Computed values

Formula; Case; Method; Remark; Result
gas-phase oxygen transfer Rh(EtCp) + N2O → RhO(EtCp) + N2; -; ωB97M-V//ωB97X-D3(BJ); this method missed its lab check on transition metals' reaction enthalpies; "298 K reaction enthalpy -261.1 kJ/mol; ΔG_rxn (100 °C, 1 bar) -253.4 kJ/mol; ΔG_rxn (200 °C, 1 bar) -251.1 kJ/mol; ΔG_rxn (300 °C, 1 bar) -248.8 kJ/mol; ΔG_rxn (400 °C, 1 bar) -246.4 kJ/mol"
the gas-phase protolysis TiCl4 + CH3SH → Ti(CH3S)Cl3 + HCl; -; r2SCAN-D4//ωB97X-D3(BJ); the same calculation in ωB97M-V missed its lab check on transition metals' reaction enthalpies; 298 K reaction enthalpy 43.6 kJ/mol
gas-phase ligand exchange TaH3Cp2 + Zn(C2H5)2 → TaH2(C2H5)Cp2 + ZnH(C2H5); -; PW6B95-D3(BJ)//ωB97X-D3(BJ); not checked against measurements; 298 K reaction enthalpy 38.6 kJ/mol
gas-phase reaction Ru(cymene) + Si(OH)(NH2)3 → RuH(OSi(NH2)3)(cymene); "second reactant: a molecular model of a silanol on nitride; surface modeled: silicon nitride; cymene: p-cymene"; PBE0-D3(BJ)//ωB97X-D3(BJ) (ωB97X-V for some structures); "not checked against measurements; the new group bends back onto the metal, which a surface may not allow"; 298 K reaction enthalpy -233.9 kJ/mol
exchange reaction RhCl3(g) + SiH2I2(g) → RhCl2I(g) + SiH2ClI(g); -; r2SCAN-D4//ωB97X-D3(BJ); "not checked against measurements; a ground state's spin is unsure"; 298 K reaction enthalpy -92.7 kJ/mol
gas-phase protolysis Ni(CH2CHCH2)Cp + CH3CH2OH → Ni(CH3CH2O)Cp + CH3CHCH2; -; PBE0-D3(BJ)//ωB97X-D3(BJ); the same calculation in ωB97M-V missed its lab check on transition metals' reaction enthalpies; 298 K reaction enthalpy 10.7 kJ/mol
exchange reaction In(CH3)3(g) + SiCl(CH3)3(g) → In(CH3)2Cl(g) + Si(CH3)4(g); -; CCSD(T)//ωB97X-D3(BJ); not checked against measurements; 298 K reaction enthalpy -48.8 kJ/mol
the gas-phase ligand exchange SiH3N(CH3)2 + SiF4 → SiH2FN(CH3)2 + SiHF3; -; ωB97M-V//ωB97X-D3(BJ); not checked against measurements; "298 K reaction enthalpy -15.0 kJ/mol; ΔG_rxn (100 °C, 1 bar) -18.2 kJ/mol; ΔG_rxn (200 °C, 1 bar) -18.8 kJ/mol; ΔG_rxn (300 °C, 1 bar) -19.3 kJ/mol; ΔG_rxn (400 °C, 1 bar) -19.8 kJ/mol"
the gas-phase oxidative addition RhCl(PF3) + SiHCl3 → RhH(SiCl3)Cl(PF3); -; PW6B95-D3(BJ)//ωB97X-D3(BJ); the same calculation in ωB97M-V missed its lab check on transition metals' reaction enthalpies; 298 K reaction enthalpy -177.9 kJ/mol
gas-phase reaction SiH2Cl2 + HBr → SiH2BrCl + HCl; -; PW6B95-D3(BJ)//ωB97X-D3(BJ); -; 298 K reaction enthalpy 4.9 kJ/mol
gas-phase reaction AlH(CH3)2 + H2O2 → AlH(CH3)(OOH) + CH4; -; PBE0-D3(BJ)//ωB97X-D3(BJ); -; 298 K reaction enthalpy -148.3 kJ/mol
exchange reaction MoO2Cl2(g) + In(CH3)3(g) → MoO2(CH3)Cl(g) + In(CH3)2Cl(g); -; CCSD(T)//ωB97X-D3(BJ); not checked against measurements; 298 K reaction enthalpy -38.7 kJ/mol
exchange reaction TiF4(g) + GeH4(g) → TiHF3(g) + GeH3F(g); -; PBE0-D3(BJ)//ωB97X-D3(BJ); not checked against measurements; 298 K reaction enthalpy 146.6 kJ/mol
the gas-phase ligand exchange HfH3(CH3O) + BH3 → HfH4 + BH2OCH3; -; PW6B95-D3(BJ)//ωB97X-D3(BJ); not checked against measurements; 298 K reaction enthalpy 65.9 kJ/mol
gas-phase addition reaction of MoO2Cl2 with HCOOH giving MoO(HCOO)(OH)Cl2; -; ωB97M-V//ωB97X-D3(BJ); not checked against measurements; "298 K reaction enthalpy 0.4 kJ/mol; ΔG_rxn (100 °C, 1 bar) 66.1 kJ/mol; ΔG_rxn (200 °C, 1 bar) 83.5 kJ/mol; ΔG_rxn (300 °C, 1 bar) 100.6 kJ/mol; ΔG_rxn (400 °C, 1 bar) 117.4 kJ/mol"
gas-phase reaction MoO2F2 + H2O2 → MoO2(OOH)F + HF; -; PBE0-D3(BJ)//ωB97X-D3(BJ); the same calculation in ωB97M-V missed its lab check on transition metals' reaction enthalpies; 298 K reaction enthalpy 10.9 kJ/mol
gas-phase abstraction Ru(cod)(CO)3 + H → Ru(cyclo[CH2CH2CHCHCH2CHCHCH])(CO)3 + H2; cod: 1,5-cyclooctadiene; PW6B95-D3(BJ)//ωB97X-D3(BJ); the same calculation in ωB97M-V missed its lab check on transition metals' reaction enthalpies; 298 K reaction enthalpy -88.3 kJ/mol
gas-phase oxygen atom transfer reaction RuH2(PF3)3 + N2O → RuH2(O)(PF3)3 + N2; -; r2SCAN-D4//ωB97X-D3(BJ); "the same calculation in ωB97M-V missed its lab check on transition metals' reaction enthalpies; a species has a lower, rearranged form; a species is a high-lying triplet, not what would really form"; 298 K reaction enthalpy -49.7 kJ/mol
the gas-phase protolysis WOCl4 + CH3CH2OH → WO(CH3CH2O)Cl3 + HCl; -; ωB97M-V//ωB97X-D3(BJ); this method missed its lab check on transition metals' reaction enthalpies; "298 K reaction enthalpy -40.2 kJ/mol; ΔG_rxn (100 °C, 1 bar) -33.4 kJ/mol; ΔG_rxn (200 °C, 1 bar) -31.1 kJ/mol; ΔG_rxn (300 °C, 1 bar) -28.9 kJ/mol; ΔG_rxn (400 °C, 1 bar) -26.7 kJ/mol"
the gas-phase insertion Si(CH3)3(N(CH3)2) + SiHCl → CH3N(CH3)Si(CH3)2SiHClCH3; -; PBE0-D3(BJ)//ωB97X-D3(BJ); -; 298 K reaction enthalpy -207.5 kJ/mol
gas-phase protolysis WH2Cp2 + H2O2 → WH(OOH)Cp2 + H2; -; PW6B95-D3(BJ)//ωB97X-D3(BJ); the same calculation in ωB97M-V missed its lab check on transition metals' reaction enthalpies; 298 K reaction enthalpy -20.8 kJ/mol
reaction Pt(CH3)2(CO)2(g) + SiH3N(CH3)2(g) → Pt(N(CH3)2)(CH3)(CO)2(g) + SiH3CH3(g) (ligand exchange); -; r2SCAN-D4//ωB97X-D3(BJ); not checked against measurements; 298 K reaction enthalpy 41.2 kJ/mol
gas-phase reaction Hf(CH3)2Cp2 + cyclo[OSiH2OSiH2OSiH2OSiH2] → Hf(OSiH2OSiH2OSiH2OSiH2(cyclo[CHCHCHCHCH]))(CH3)2Cp; "second reactant: a molecular model of a siloxane ring of four Si; surface modeled: silica"; r2SCAN-D4//ωB97X-D3(BJ); not checked against measurements; 298 K reaction enthalpy 59.2 kJ/mol
exchange reaction SnCl2(g) + SiF4(g) → SnClF(g) + SiClF3(g); -; PW6B95-D3(BJ)//ωB97X-D3(BJ); not checked against measurements; 298 K reaction enthalpy 77.7 kJ/mol